{"formula": "Si", "case": "substitutional germanium impurity adjacent to a substitutional selenium impurity, charge +1, spin 1/2, about C3v symmetry, nucleus: Si with 4 Si at 2.35 to 2.36 Å, 9.96 Å from the atom with the most spin, mean of 3 alike", "xc": "DD-PBE0 on HSE06 geometries", "remark": "probably depends on the cell's size; the isotropic part lacks core polarization", "isotropic ²⁹Si hyperfine parameter A_iso [MHz]": -12.8, "anisotropic ²⁹Si hyperfine constant b (A∥ = a + 2b) [MHz]": -0.38}
{"formula": "3C-SiC", "case": "magnesium substitutional on silicon, 3C polytype, charge +1, spin 3/2, about Td symmetry, nucleus: Si with 4 C at 1.88 to 1.89 Å, 3.58 Å from the atom with the most spin, mean of 6 alike", "xc": "HSE06 hybrid DFT", "remark": "the isotropic part lacks core polarization", "isotropic ²⁹Si hyperfine parameter A_iso [MHz]": 0.62, "anisotropic ²⁹Si hyperfine constant b (A∥ = a + 2b) [MHz]": -0.11}